Simulation summary

beta-Ga2O3 (space group C2/m), Mg on Ga's site next to a vacancy of O, charge 0, spin 1/2, on the O site with 3 Ga at a mean 1.91 Å and the Ga site with 6 O at a mean 2.00 Å, about C1 symmetry, nucleus: O with 4 Ga at 1.87 to 2.07 Å, 1.87 Å from the atom with the most spin / r2SCAN on HSE06 geometries (remark: this charge is never the stable one) / CQ(¹⁷O) -2.42 MHz / spin-up minus spin-down electron count in the atom's Voronoi cell 0.041 electrons
the gas-phase ion-pair formation e⁻ + ZnEt(OiPr) → Zn(OiPr)⁻ + C2H5⁺ + e⁻ / r2SCAN-D4//ωB97X-D3(BJ) (remark: not checked against measurements) / 0 K thermochemical threshold energy 9.38 eV
interstitial hydrogen in low-density amorphous InGaZnO4 (5.53 g/cm³), 168-atom sample no. 4, Fermi level at the conduction band minimum, against ½H2 / HSE06 (remark: a learned potential made the glass; not checked against measurements; corrected for the glass's own relaxation) / ΔEf of the most stable configuration among the sites, q = +1 -0.99 eV
NH2/NH-terminated β-Si3N4(0001) (6.0 NH2 nm⁻², 6.0 NH nm⁻²), band of the umbrella of CH3 bonded to N (4 modes per cell) at the reacting site after the step N-H* + HfCp(NMe2)3 → N-Hf(C5H5)(NMe2)2* + HNMe2, 1.5 nm² cell / r2SCAN+rVV10 (remark: such values missed their lab check in r2SCAN+rVV10; the product may have lower forms) / harmonic band position averaged over modes with intensities as weights 1444 1/cm / ω_harm (D in place of H) 1101 1/cm
monoclinic HfO2(-111) hydroxylated to 2.3 bridged and 2.3 terminal OH groups/nm², N atom (bonded to H and 2 C; donating an H bond to O) of intact adsorbed pyrrole, coverage 0.76 per nm² / PBEsol ΔSCF on r2SCAN+rVV10 geometries (remark: not checked against measurements) / core-level N 1s binding-energy shift (relative to N bonded to H and 2 C in gaseous pyrrole) -1.12 eV
Si–O bond cleavage in Si(OSiH3)2(OH)-OSiH3 (a cluster model of SiO2) by H2O2 in aqueous solution with the reagent's O–O bond left intact, 3 further explicit waters, etchant at 1 mol/L, associative path / ωB97M-V/SMD//B3LYP-D4 (remark: this method missed its lab check; in ωB97M-V/SMD it lies below a neighboring minimum, so is no barrier from that side) / G_rel of the Si–O bond-forming, H-transfer transition state TS1 (25 °C, zero at separated reactants) 73.6 kJ/mol
an extra Na atom in amorphous Si4O5N2, charge 0, mean over cells / PBEsol on r2SCAN geometries (remark: not checked against measurements; a learned potential made the glass; charge or spin leaves the guest in some cells) / activation barrier for moving 10 Å from the ground-state site 1.34 eV
4H-SiC (space group P63mc), Ga on Si's site, 4H polytype, hexagonal (h) Si site, charge -1, no free-carrier scattering, 1e20 defects/cm³, averaged over directions / HSE06 (partly with r2SCAN force constants) + T-matrix and Boltzmann transport (remark: the same calculation in r2SCAN missed its lab check on dopants that give free carriers; the defect's scattering is probably a little low; from a small supercell, whose images affect the defect strongly) / lattice thermal conductivity at 300 K with a boundary scattering length of 20 nm 26.4 W/m-K / lattice thermal conductivity at 300 K with a boundary scattering length of 100 nm 58.0 W/m-K / lattice thermal conductivity at 300 K with a boundary scattering length of 1000 nm 107 W/m-K
extra K atom in amorphous sp²-bonded BN, Fermi level at mid-gap / r2SCAN (remark: not checked against measurements; the glass is a bond-switching model; the guest binds to a flaw of the glass in some cells) / energetically favoured charge state 1 e
the gas-phase reaction Al(CH3CH(CH2)CH3)2(Me-amd) → Al(CH3NC(CH2)NCH3)(CH3CH(CH2)CH3) + CH3CH(CH3)CH3, Me-amd: N,N'-dimethylacetamidinate / ωB97M(2)//PBE0-D3(BJ) (remark: not checked against measurements) / reaction enthalpy at 298 K 130.1 kJ/mol
Be-alloyed rock-salt MgO containing 1 Be in place of Mg per 16 formula units, (111) film at +2% biaxial strain, space group Cm, pseudocubic axes a ≤ b ≤ c, single domain at 0 K and fixed strain / r2SCAN+rVV10 with PBEsol's Born charges and ε∞ (remark: this method missed its lab check; r2SCAN+rVV10 misses the rise in permittivity seen in real (Be,Mg)O films) / Tr(ε_static)/3 10.5 / out-of-plane static κ 10.3 / static relative permittivity along the a axis 10.3 / static dielectric tensor component εbb 10.5 / static dielectric tensor component εcc 10.5
the reaction HI* → H* + I* on Ru/Si-terminated CsCl-type RuSi(110) / harmonic transition-state theory on optB88-vdW//rev-vdW-DF2 (remark: the same calculation in rev-vdW-DF2 missed its lab check on barriers; the saddle is mainly another motion than the bond's breaking) / log10 of the rate constant of the forward reaction in s⁻¹ at 200 °C 12.1 / log10 of the rate constant of the forward reaction in s⁻¹ at 300 °C 12.2 / log10 of the rate constant of the forward reaction in s⁻¹ at 400 °C 12.2 / common logarithm of the rate constant of the back reaction in s⁻¹ per site, at 300 °C and unit coverages 1.7 / log10 of the reaction probability per gas-surface collision at 300 °C 0.0
α-arsenic(III) selenide, Ti in an interstitial position (Ti_i) / r2SCAN+rVV10 (remark: the spin is unsure; a lower state may be missing) / Ti site-projected magnetic moment inside the PAW augmentation sphere, defect charge +2 1.36 Bohr magnetons
intermediate in the aqueous cleavage of the Si-O bond of Si(OSiH3)2(CH3)-OSiH3 (a cluster model of a low-k organosilicate) by F⁻ with NH4⁺, 3 further explicit waters, etchant at 1 mol/L, its parts already together, associative path; at this point: adduct / ωB97M-V/SMD//B3LYP-D4 / Wiberg bond order (WBO) of the silicon–oxygen bond to the leaving group 0.65 / intrinsic atomic orbital partial charge on the central silicon atom 1.78 e / IAO partial charge of the leaving oxygen atom -0.99 e / Si-F Wiberg bond order (new bond) 0.38
H2S on an initially clean (110) surface of RuO2, coverage 0.85 per nm², intact / r2SCAN+rVV10 (remark: the slab's magnetism is unchecked; the slab's magnetism is probably much exaggerated; at best metastable, as a reacted form is lower in r2SCAN+rVV10) / closest bonding distance of adsorbate S to surface Ru 2.46 angstrom / shortest H···O hydrogen-bond distance (adsorbate S-H donor) 1.86 angstrom / largest adsorption-induced change in S-H bond length 0.037 angstrom
aluminum-doped wurtzite Ga0.75Sc0.25N (16.7% of cation sites), stress-free, one quasi-random Ga28Sc12Al8N48 cell / r2SCAN+rVV10 (remark: the same calculation in HSE06 missed its lab check) / calculated bandgap (counting any defect levels) 3.1 eV
Mo(110), with half a layer of O in threefold hollows (2×1), N atom (in C2H6N; bonded to 2 C, and to 2 Mo of the surface) of reacted Ta(NMe2)5 (split into C8H24N4Ta (on Mo and O) and C2H6N (on Mo)), coverage 0.89 per nm² / r2SCAN+rVV10 (remark: other products may be lower) / d_min(N–C) 1.46 angstrom / longest N-C bond distance 1.47 angstrom / d_min(N_ads–Mo_surf) 2.17 angstrom / N-Mo bond length to surface (max) 2.19 angstrom / height relative to the topmost heavy atom of the surface before adsorption 0.7 angstrom
gas-phase dissociation nPrSH → CH3CH2CH2S + H, parent molecule: 1-propanethiol / PBE0-D3(BJ)//ωB97X-D3(BJ) (remark: not checked against measurements) / bond dissociation energy (BDE) at 0 K 3.55 eV
Ir (iridium) (space group Fm-3m), under a constant hydrostatic tension of 2 GPa, in tension along [100], other stresses relaxed, stress and strain counted from the hydrostatic state / PBEsol (remark: past the first instability in r2SCAN) / true stress at 27.5% tensile strain 51.4 GPa / true stress at 30% tensile strain 50.7 GPa / true stress at 32.5% tensile strain 49.4 GPa
gas-phase reaction AsH2(OEt) → AsH2(OH) + C2H4 / r2SCAN-D4//PBE0-D3(BJ) (remark: not checked against measurements) / ΔH‡ (298 K), one step 239.4 kJ/mol
the gas-phase dissociative ionization e⁻ + IrHCl2 → IrHCl + Cl⁺ + 2 e⁻ / CCSD(T)//ωB97X-D3(BJ) (remark: not checked against measurements) / 0 K thermochemical threshold energy 16.68 eV
KTaO3 perovskite, (001) film at 0% biaxial strain, space group Pm-3m / r2SCAN+rVV10 (remark: not checked against measurements) / mean K–X distance (X = bonded atom) 2.816 angstrom / shortest K bond length 2.816 angstrom / effective coordination number of K 12.0 / largest deviation of K from its ideal lattice site 0.00 angstrom / mean Ta–X distance (X = bonded atom) 1.991 angstrom / shortest Ta bond length 1.991 angstrom
a-InGaZnO (In:Ga:Zn = 2:1:1), H atom (neighbours Ga at 1.61 Å (which has 3 O), Zn at 1.85 Å (3 O); nearest O at 2.78 and 2.86 Å) at an O vacancy holding one H (charge +1; as H on metal; the missing O was bonded to 1 Ga and 2 Zn; nearest metals Ga at 1.9 Å, Zn at 2.0 Å, Zn at 2.8 Å, Zn at 3.0 Å and Zn at 3.3 Å) / HSE06 on r2SCAN geometries (remark: such values missed their lab check, which had only other elements; a learned potential made the glass) / electric quadrupole coupling constant C_Q of the ²H nucleus 0.075 MHz / quadrupole asymmetry parameter η 0.24
SrTiO3 perovskite, (001) film at -0.5% biaxial strain, space group Cm / PBEsol (remark: not checked against measurements; its symmetry isn't settled; a negative frequency is imaginary) / softest optical mode frequency at Γ (20 atoms per cell, LO-TO splitting not included) -18 1/cm / highest zone-centre optical phonon frequency in the 20-atom cell without LO-TO splitting 822 1/cm